First-principles data

formula, space group, case, theory, remark, result
GaAlNAs, P3m1, on the lattice of GaAlNP, r2SCAN, "doubtful: differences from other cells or methods may come from unequal k-meshes, smearings or other settings", softest optical mode frequency at q = 0 (negative if unstable) 85.93 1/cm
rutile SnO₂, -, biaxially strained by +2% in the (001) plane, rigid-ion Morse (force field), -, softest optical mode frequency at q = 0 (negative if unstable) 167.4 1/cm
strontium titanium tin oxide (Sr₂TiSnO₆), Fm3̄m, using the Ba₂TiSnO₆ cell parameters, PBE, -, "softest optical mode frequency at q = 0 (negative if unstable) -113.2 1/cm; orientationally averaged electronic relative permittivity εr,∞ 5.098; direction-averaged n(0) 2.258; optical birefringence (extraordinary minus ordinary) 0.000"
α-NiS, P63/mmc, -, LDA, -, softest optical mode frequency at q = 0 (negative if unstable) 91.45 1/cm
ordered In₀.₅Ga₀.₅S, R3m, -, optB88-vdW, -, softest optical mode frequency at q = 0 (negative if unstable) 51.23 1/cm
ordered Sn₀.₇₅Ge₀.₂₅, P4̄m2, biaxially strained by -2.4% in the (001) plane, PET-OMAD-S (machine-learned potential), -, softest optical mode frequency at q = 0 (negative if unstable) 36.61 1/cm
cadmium zinc oxide (CdZn₂O₃), Imm2, biaxially strained by +0.75% in the (001) plane, PET-MAD-S 1.6 (machine-learned potential), -, softest optical mode frequency at q = 0 (negative if unstable) 82.75 1/cm
Si₂C₃, I4̄m2, "+2.4% strain along [001], no Poisson relaxation", PBEsol, -, softest optical mode frequency at q = 0 (negative if unstable) 215.8 1/cm
ruthenium cobalt iridium silicide (RuCoIrSi₆), Imm2, -, PET-OMat-S (machine-learned potential), -, softest optical mode frequency at q = 0 (negative if unstable) 98.29 1/cm
AgBeN, P21/c, -, PET-MAD-S 1.6 (machine-learned potential), -, softest optical mode frequency at q = 0 (negative if unstable) 46.13 1/cm
ordered GaSe₀.₅S₀.₅, -, "2D form, both in-plane lattice constants changed by -2%", PBEsol, -, softest optical mode frequency at q = 0 (negative if unstable) 60.22 1/cm
HfSSe, -, "2D form, both in-plane lattice constants changed by +0.5%", PET-MAD-S 1.6 (machine-learned potential), -, softest optical mode frequency at q = 0 (negative if unstable) 115.7 1/cm
pyrite-type MgTe2, Pa-3, +1.5% biaxial strain in the (111) plane, PBE, -, softest optical mode frequency at q = 0 (negative if unstable) 55.06 1/cm
KCuH3, I4/mcm, -, PBE+D3(BJ), -, softest optical mode frequency at q = 0 (negative if unstable) 93.22 1/cm
Ti3HfCN3, R3m, -, GFN1-xTB (tight binding), -, softest optical mode frequency at q = 0 (negative if unstable) 96.34 1/cm
cerium ruthenium aluminum oxide (Ce₂RuAlO₆), I4/m, -, MACE-MPA-0 (machine-learned potential), -, softest optical mode frequency at q = 0 (negative if unstable) -148.9 1/cm